We ran HSE06 ΔSCF on r2SCAN geometries on a Ga atom (neighbours O at 1.84, 1.86, 1.88 and 1.88 Å; nearest metal In at 2.93 Å; 2.84 Å from the defect) at interstitial H (charge +1; as a hydroxyl; nearest metals Ga at 2.5 Å, Zn at 2.5 Å, Zn at 2.7 Å, Ga at 2.7 Å and Ga at 2.8 Å) in a-InGaZnO$_4$ (remark: not checked against measurements; a learned potential made the glass; includes a lasting rearrangement of the glass; without the cell's charged background, about 0.2 eV higher per unit of positive charge) and found that its Ga 2p core-level shift (CLS) from the mean Ga binding energy in the pristine film is 0.64 eV.